formula, symmetry, system, theory, result
Ca1 Ra1 Se2, R-3m, -, hybrid DFT (HSE06), average volume per atom 33 Å^3/atom
SrCu2SiSSe3, P1, -, hybrid DFT (HSE06), calculated smallest valence-to-conduction band gap at the same k-point 2.203 eV
N2 Si1, Pa-3, "+1.5% uniaxial strain along [110], other dimensions held", DFT (PBEsol), elastic strain energy 4.074 meV/atom; uniaxial stress (tension positive) 11.73 GPa
Hg3 Se4 Te2 Zn3, Cm, -, PET-OMat-S+D3(BJ) (machine-learned potential), VRH shear modulus G 16.92 GPa; modulus of elasticity (Hill average) 45.53 GPa; ν (Hill average) 0.346; isotropic aggregate VP 3.248 km s⁻¹; polycrystalline transverse sound velocity 1.577 km s⁻¹; θD from elastic constants 174.0 K